DFT results

At the r²SCAN level, Cs2SnPCl (P-6m2) (on the lattice of Cs2TiPCl) (remark: doubtful) shows an average DOS within approximately ±0.2 eV of the Fermi level of 0.406 states/eV per atom.
According to r²SCAN, Li<sub>3</sub>Ag<sub>3</sub>Sn<sub>2</sub> (No. 25) (-1% biaxial strain in the (001) plane) has a V/N of 17.8 Å^3/atom.
According to LDA, rock-salt ScSe (No. 225) (remark: without LO-TO splitting) has an ω<sub>max</sub>(Γ) of 258 cm-1.
At the GGA-PBE level, CrTiZrN<sub>3</sub> (No. 44) (-2% biaxial strain in the (001) plane) shows a unit-cell parameter a of 3.012 Å, a b of 4.308 Å, a unit cell dimension c of 9.299 Å, a calculated density of 6.416 g/cm^3, a mean nearest-neighbour distance of 2.087 Å and a minimum first-shell coordination distance d<sub>min</sub> of Cr of 2.056 Å.